Simulation summary

r2SCAN+U run on monoclinic KFeAsF₆ in C2, No. 5 finished: cell volume per atom = 16.5 Å³ per atom
r2SCAN run on tetragonal MgZrIn₆ in P4/mmm, No. 123 finished: ⟨V_Bader⟩(Mg) = 7.8 Å³, ⟨V_Bader⟩(Zr) = 18.3 Å³, ⟨V_Bader⟩(In) = 26.3 Å³